Simulation summary

DFT-PBE predicts that the point defect O_N (next to 3 Ti and 3 Zr) in ordered Zr0.5Ti0.5N (R-3m) (1 in every 16 substituted) has a substitutional energy of -1.6 eV.

DFT-PBEsol gives the point defect Cd_Zn (site 5 of 6) in Zn6S5Se (P3m1) (1 in every 18 substituted) a substitutional energy of 0.4 eV.